With r2SCAN+rVV10, we obtain for the reaction Zr(CH3)* + F* + Al(CH3)3(g) → Zr(CH3)2* + AlF(CH3)2(g) at a top Zr atom (originally bonded to 6 F) on amorphous ZrF4 (1.39 nm² cell) (remark: not checked against measurements; one site of one small amorphous model) a reaction energy ΔE for taking up the ligand of 0.27 eV.

Calculations on the reaction Hf(hfac)* + F* + Hhfac(g) → Hf(hfac)2* + HF(g) at a top Hf atom (originally bonded to already come out onto the surface, 6.3 Å from its site, and has 6 F) on fluorinated monoclinic HfO2(-111) surface at a F coverage of 18.3 nm⁻² (in a rebuilt form of the surface, 1.31 nm² cell) with ωB97M-V//r2SCAN+rVV10 (remark: not checked against measurements; crowded by its periodic images; the surface has many rebuilt forms, and lower ones may exist; the surface is metastable, as it has a lower form) yield a reaction energy ΔE for taking up the ligand of -1.08 eV.

Calculations on the reaction Zn* + F* + NH3(g) → Zn(NH2)* + HF(g) at a top Zn atom (originally bonded to 4 F and 1 O) on surface-fluorinated wurtzite ZnO(10-10), θ(F) = 11.9 nm⁻² (1.34 nm² cell) with RPBE//r2SCAN+rVV10 (remark: not checked against measurements; the surface is metastable, as it has a lower form) yield a reaction energy ΔE for taking up the ligand of 0.02 eV.

With RPBE//r2SCAN+rVV10, we obtain for the reaction Al* + F* + H(Me2amd)(g) → Al(Me2amd)* + HF(g) (Me2amd = N,N'-dimethylacetamidinate) at the added Al atom (originally bonded to 5 F) on α-AlF3(01-12) with one added AlF3 unit (1.92 nm² cell) (remark: not checked against measurements; a state may be metastable) a reaction energy ΔE for taking up the ligand of 0.72 eV.

Calculations on the reaction Hf(acac)2* + F* + Sn(acac)2(g) → Hf(acac)3* + SnF(acac)(g) at a top Hf atom (originally bonded to 5 F and 1 O) on non-crystalline HfO2 with 6.7 F atoms per square nanometre (1.19 nm² cell) with RPBE//r2SCAN+rVV10 (remark: not checked against measurements; a state may be metastable; crowded by its periodic images; one patch of a glass that a learned potential made; the surface is metastable, as it has a lower form) yield a reaction energy ΔE for taking up the ligand of 0.80 eV.

With r2SCAN+rVV10, we obtain for the reaction Ga(dmae)* + F* + Hdmae(g) → Ga(dmae)2* + HF(g) (dmae = 2-dimethylaminoethoxide) at a top Ga atom (originally bonded to 3 F and 2 O) on surface-fluorinated β-Ga2O3(010), 11.6 F nm⁻² (1.37 nm² cell) (remark: not checked against measurements; a state may be metastable; the surface is metastable, as it has a lower form) a reaction energy ΔE for taking up the ligand of -0.65 eV.

With ωB97M-V//r2SCAN+rVV10, we obtain for the reaction Al(SCH3)* + CH3SH(g) → Al(SCH3)2* + H* (on O) at a top Al atom (originally bonded to 3 O) on bare α-Al2O3(0001) (1.37 nm² cell) (remark: not checked against measurements) a reaction energy ΔE for taking up the ligand of -2.03 eV.

With ωB97M-V//r2SCAN+rVV10, we obtain for the reaction Ga* + F* + Hacac(g) → Ga(acac)* + HF(g) at a top Ga atom (originally bonded to 3 N and 3 F) on GaN(0001), with three F for every four top Ga atoms (1.40 nm² cell) (remark: not checked against measurements; the polar slab has an unscreened field) a reaction energy ΔE for taking up the ligand of -1.75 eV.

With rev-vdW-DF2//r2SCAN+rVV10, we obtain for the reaction HfCl2* + F* + SiCl4(g) → HfCl3* + SiFCl3(g) at a top Hf atom (originally bonded to 6 F) on HfF4(100) (1.52 nm² cell) (remark: not checked against measurements; a state may be metastable) a reaction energy ΔE for taking up the ligand of 0.11 eV.

With r2SCAN+rVV10, we obtain for the reaction Hf* + F* + H(Me2amd)(g) → Hf(Me2amd)* + HF(g) (Me2amd = N,N'-dimethylacetamidinate) at a top Hf atom (originally bonded to 6 F) on amorphous HfF4 model (1.39 nm² cell) (remark: not checked against measurements; one site of one small amorphous model) a reaction energy ΔE for taking up the ligand of -0.55 eV.

With r2SCAN+rVV10, we obtain for the reaction Mg* + Cl* + H2O(g) → Mg(OH)* + HCl(g) at a top Mg atom (originally bonded to 5 Cl) on (10-14) facet of MgCl2 (1.56 nm² cell) (remark: not checked against measurements) a reaction energy ΔE for taking up the ligand of 0.00 eV.

Calculations on the reaction Ga(CH3)2* + F* + Al(CH3)3(g) → Ga(CH3)3* + AlF(CH3)2(g) at a top Ga atom (originally bonded to 5 F) on amorphous GaF3 (1.39 nm² cell) with r2SCAN+rVV10 (remark: not checked against measurements; a state may be metastable; one site of one small amorphous model) yield a reaction energy ΔE for taking up the ligand of -0.38 eV.

With ωB97M-V//r2SCAN+rVV10, we obtain for the reaction Mn(PMe3)* + PMe3(g) → Mn(PMe3)2* at a top Mn atom (originally bonded to 5 Cl) on (10-14) facet of MnCl2 (1.58 nm² cell) (remark: not checked against measurements; a state may be metastable) a reaction energy ΔE for taking up the ligand of -0.60 eV.

Calculations on the reaction Y(hfac)* + F* + Hhfac(g) → Y(hfac)2* + HF(g) at a top Y atom (originally bonded to 3 O and 3 F) on fluorinated bixbyite Y2O3(111), with 3.1 F per nm² (1.94 nm² cell) with RPBE//r2SCAN+rVV10 (remark: not checked against measurements; a state may be metastable) yield a reaction energy ΔE for taking up the ligand of 1.02 eV.

With ωB97M-V//r2SCAN+rVV10, we obtain for the reaction La* + F* + H(Me2amd)(g) → La(Me2amd)* + HF(g) (Me2amd = N,N'-dimethylacetamidinate) at a top La atom (originally bonded to 9 F) on (0001) facet of LaF3 (1.33 nm² cell) (remark: not checked against measurements) a reaction energy ΔE for taking up the ligand of 0.85 eV.

With r2SCAN+rVV10, we obtain for the reaction Pd(NH3)* + NH3(g) → Pd(NH3)2* at a top Pd atom (originally bonded to 4 Cl) on alpha-PdCl2(110) (1.55 nm² cell) (remark: not checked against measurements) a reaction energy ΔE for taking up the ligand of -1.25 eV.

With ωB97M-V//r2SCAN+rVV10, we obtain for the reaction Si* + Hacac(g) → Si(acac)* + H* (on O) at a top Si atom (originally bonded to 4 O) on amorphous SiO2 bearing 1.4 free OH groups per nm² (1.45 nm² cell) (remark: not checked against measurements; one patch of a glass that a learned potential made; the site is in a strained three-membered ring; the surface is metastable, as it has a lower form) a reaction energy ΔE for taking up the ligand of -1.59 eV.

Calculations on the reaction AlCl2* + F* + SiCl4(g) → AlCl3* + SiFCl3(g) at a top Al atom (originally bonded to 4 F and 2 O) on amorphous AlOF (in a rebuilt form of the surface, 1.39 nm² cell) with RPBE//r2SCAN+rVV10 (remark: not checked against measurements; a state may be metastable; one site of one small amorphous model) yield a reaction energy ΔE for taking up the ligand of 0.55 eV.

Calculations on the reaction Ti(CH3)* + F* + CH4(g) → Ti(CH3)2* + HF(g) at a top Ti atom (originally bonded to 4 O and 2 F) on fluorinated anatase TiO2(101), with 10.3 F per nm² (1.16 nm² cell) with r2SCAN+rVV10 (remark: not checked against measurements; a state may be metastable) yield a reaction energy ΔE for taking up the ligand of 2.60 eV.

With ωB97M-V//r2SCAN+rVV10, we obtain for the reaction Mg* + F* + SiH4(g) → MgH* + SiH3F(g) at a top Mg atom (originally bonded to 5 F) on (110) facet of MgF2 (1.58 nm² cell) (remark: not checked against measurements; a state may be metastable) a reaction energy ΔE for taking up the ligand of 1.36 eV.

With r2SCAN+rVV10, we obtain for the reaction Sr* + F* + H(Me2amd)(g) → Sr(Me2amd)* + HF(g) (Me2amd = N,N'-dimethylacetamidinate) at a top Sr atom (originally bonded to 7 F) on (111) facet of SrF2 (1.29 nm² cell) (remark: not checked against measurements) a reaction energy ΔE for taking up the ligand of 1.40 eV.